DFT results

Task: estimate the DD-PBE0 on HSE06 geometries result for a complex of Ca incorporated on the Ga sublattice and Ca incorporated on the Ga sublattice in α-GaN (Q = -1, S = 1/2, point group ~Cs).
Answer: net spin on all the Ca atoms 0.05 electrons, net spin on all the Ga atoms -0.01 electrons and net spin on all the N atoms 0.96 electrons